ωB97M-V/SMD//B3LYP-D4 with no outer waters run on neutral complex [Co(C7H4O3)(H2O)4] in water, octahedral, quartet, ligand bound by 1 carboxyl O and 1 phenolic O; ligand, in any protonation state: salicylate finished: WBO for the Co–phenolic O bond of the ligand = 0.27, Co–ligand Wiberg bond order (carboxyl O donor) = 0.20, smallest Co–O(water) Wiberg bond index (WBI) = 0.13, maximum Co–OH₂ Wiberg bond index = 0.14